Computed values

Q: What does r²SCAN give for IrCa2H5 (I4mm)?
A: The average electron effective mass is 0.60 m_e.

Task: estimate the HSE06 result for MoZrHfN3 (P-6m2).
Answer: calculated electronic band gap 0.00 eV